Calculated properties

transition-state theory on optB88-vdW//r2SCAN+rVV10 gives the reaction O-H* + ZnEt2 → O-ZnEt* + C2H6 (ZnEt2 = diethylzinc) at a full inhibitor layer of butanethiol (bound by BuSH + OH* → C4H9S* + H2O; 3.3 per nm²) on amorphous HfO2 surface bearing 6.7 OH groups per nm² (lateral cell area 1.19 nm², under 10 Pa of gas) (remark: not checked against measurements; one patch of a glass that a learned potential made; with estimated vibrations) an Arrhenius activation energy for reaction from the adsorbed state (250 °C) of 0.46 eV, a log10 k_fwd (k_fwd in s⁻¹, adsorbed reactant) at 250 °C of 8.7, a log10(k_−1/s⁻¹) for the reverse step at 250 °C of -0.6 and a base-10 logarithm of the reactive sticking coefficient, 250 °C of -3.0.